Computed values

The reaction O-H* + O-Ta(NMe2)4* → (O)2Ta(NMe2)3* + HNMe2 (later ligand exchange; following O-H* + Ta(NMe2)5 → O-Ta(NMe2)4* + HNMe2; the grafted Ta is bonded to one O of the surface) on hydroxylated hexagonal La2O3(0001) (10.0 OH nm⁻²) (in-plane supercell area 1.20 nm²) was studied in r2SCAN+rVV10, where its Ta-O bond length of the newly formed bond in the product equals 2.02 Å.